Computed values

As$_{2}$Mg$_{4}$P$_{2}$Pb (space group P4/mmm), neutral lead on the arsenic site (8-fold site), 36 atoms per supercell, pure elements as reference
functional: PET-OMAD-S (machine-learned potential)
formation energy: 1.82 eV

AlPd, slab cut parallel to the (001) plane, thickness of about 7 Å, with substitution of the outermost Al by Ge
functional: PBEsol
density of states within about 0.2 eV of the Fermi level: 0.332 states/eV per atom

BaHfO$_{2}$S (space group P4mm), neutral vacant oxygen site, 30 atoms per supercell, pure elements as reference
functional: PBEsol
formation energy: 6.60 eV

boron monoarsenide (space group P-6m2), two-dimensional structure, 1-layer-thick film
functional: LDA
cleavage energy: 0.16 J/m²

Zn4S3Se (space group P3m1)
functional: mBJ
calculated widest gap near the Fermi level: 3.175 eV
calculated gap between filled and empty levels: 3.175 eV

fluorite CdF2 (space group Fm-3m), (111) surface, 12.7 Å film
functional: PBEsol
remark: doubtful: it includes the strain energy of another functional's geometry
surface energy: 0.61 J/m²

ordered PtGe$_{0.5}$Si$_{0.5}$ (space group Pmma)
functional: r2SCAN+rVV10
remark: doubtful: it includes the strain energy of another functional's geometry
formation energy: -0.49 eV per atom

ScInAlGaN4 (space group Pm)
functional: PBE
calculated band gap: 1.91 eV